| Compound | System | Functional | Remark | Adsorption energy for molecular (undissociated) adsorption, negative if favorable [eV] |
|---|---|---|---|---|
| amorphous HfO2 with 6.7 OH per nm² | tetrakis(ethylmethylamido)hafnium adsorbed on a full inhibitor layer of butylphosphonic acid (bound by BuPO3H2 + OH* → PC4H10O3* + H2O; 3.3 per nm²), less one molecule per cell,, 1.19 nm² cell | r²SCAN+rVV10 | not checked against measurements; one patch of a glass that a learned potential made | -1.33 |
| bare Ru(0001) | trichloro(cyclopentadienyl)hafnium adsorbed on a full inhibitor layer of acetylacetone (enol) (bound by Hacac → C5H7O2* + ½ H2; 2.5 per nm²), less one molecule per cell,, 1.57 nm² cell | rev-vdW-DF2//r²SCAN+rVV10 | not checked against measurements | -1.08 |
| pristine W(110) | Mo(C6H6)2 adsorbed on a full inhibitor layer of bis(dimethylamino)dimethylsilane (bound by SiMe2(NMe2)2 → SiC4H12N* + C2H6N*; 1.3 per nm²), 1.48 nm² supercell | rev-vdW-DF2//r²SCAN+rVV10 | not checked against measurements; a structure isn't fully relaxed | -0.50 |
| non-crystalline Al2O3 with 7.2 surface OH groups per square nanometer | Mo(CO)6 adsorbed on a full inhibitor layer of (dimethylamino)dimethyl(octyl)silane (bound by SiMe2(nOct)(NMe2) + H* → SiC10H23* + C2H7N; 2.7 per nm²), 1.11 nm² supercell | HSE06-D3(BJ)//r²SCAN+rVV10 | not checked against measurements; one patch of a glass that a learned potential made; the slab has a lower form | -0.83 |
| non-crystalline SiO2 with 4.1 surface OH groups per square nanometer | tetrakis(dimethylamido)hafnium adsorbed on a full inhibitor layer of butanoic acid (bound by nPrCOOH + OH* → C4H7O2* + H2O; 3.4 per nm²), 1.45 nm² supercell | rev-vdW-DF2//r²SCAN+rVV10 | not checked against measurements; one patch of a glass that a learned potential made; the slab has a lower form | -0.75 |
| pristine Mo(110) | tetrakis(tert-butoxo)hafnium adsorbed, 1.54 nm² supercell | r²SCAN+rVV10 | - | -3.23 |
| amorphous Si3N4 with surface densities of 4.3 NH2 and 4.3 NH per nm² | bis(ethylcyclopentadienyl)ruthenium adsorbed on a full inhibitor layer of benzoic acid (bound by PhCOOH + NH2* → C7H5O2* + NH3; 4.3 per nm²), 1.16 nm² supercell | optB88-vdW//r²SCAN+rVV10 | not checked against measurements; one patch of a glass that a learned potential made; the slab has a lower form | -0.92 |
| bare (100) face of TiN | tris(dimethylamino)(methyl)silane adsorbed, 1.16 nm² supercell | optB88-vdW//r²SCAN+rVV10 | not checked against measurements | -1.25 |
| pristine Cu(111) | tricarbonyl(2,3-dimethylbutadiene)ruthenium adsorbed on a full inhibitor layer of aniline (bound by aniline → C6H6N* + ½ H2; 5.4 per nm²), 1.48 nm² supercell | rev-vdW-DF2//r²SCAN+rVV10 | not checked against measurements | -0.42 |